First-principles data

## adsorbate-free amorphous HfO2, reaction [C6H7N]* + HfCl4 → [C6H7N]·HfCl4* at a full inhibitor layer of aniline (bound by aniline → C6H6N* + H*; 1.7 per nm²), 1.19 nm² surface unit cell, gas-phase pressure of 10 Pa
transition-state theory on rev-vdW-DF2//r²SCAN+rVV10 results
remark: not checked against measurements; an unconfirmed saddle; one patch of a glass that a learned potential made; with estimated vibrations
Arrhenius activation energy of the reaction from the adsorbed state (250 °C): 1.25 eV
log10 of the rate constant of the reaction from the adsorbed state in s⁻¹ (250 °C): 1.0
log10 of the reverse rate constant in s⁻¹ (250 °C): 5.6
log10 of the forward rate per site in s⁻¹, ignoring the reverse reaction (250 °C): 1.0